{"compound": "In2AlP2As", "space_group": "I-4m2", "method": "PBEsol", "polycrystalline shear wave velocity [km s⁻¹]": 2.743, "Debye characteristic temperature from elastic data [K]": 313.9}
{"compound": "Sn3PbTe4", "space_group": "#221", "method": "PBEsol", "polycrystalline shear wave velocity [km s⁻¹]": 2.063, "Debye characteristic temperature from elastic data [K]": 215.4}
{"compound": "Li5Mg3", "space_group": "#65", "method": "LDA", "polycrystalline shear wave velocity [km s⁻¹]": 3.200, "Debye characteristic temperature from elastic data [K]": 398.5}
{"compound": "ScAlN2", "space_group": "#166", "system": "(0001)-plane biaxial strain: -1.6%", "method": "PBEsol", "polycrystalline shear wave velocity [km s⁻¹]": 6.395, "Debye characteristic temperature from elastic data [K]": 995.6}
{"compound": "Ru3OsAl4", "space_group": "#229", "method": "PET-OMAD-S (machine-learned potential)", "polycrystalline shear wave velocity [km s⁻¹]": 3.289, "Debye characteristic temperature from elastic data [K]": 462.2}
{"compound": "aluminum nitride", "method": "PBEsol", "polycrystalline shear wave velocity [km s⁻¹]": 6.077, "Debye characteristic temperature from elastic data [K]": 918.9, "lab value": "transverse speed of sound = 6280 m/s (ceramic), Debye temperature = 988 K (300 K)"}
{"compound": "Ca3PbS4", "space_group": "Pm-3m", "method": "PET-OMAD-S (machine-learned potential)", "polycrystalline shear wave velocity [km s⁻¹]": 2.927, "Debye characteristic temperature from elastic data [K]": 338.5}
{"compound": "AlB2N3", "space_group": "#119", "system": "(001)-plane biaxial strain: +0.8%", "method": "PBEsol", "polycrystalline shear wave velocity [km s⁻¹]": 8.031, "Debye characteristic temperature from elastic data [K]": 1357}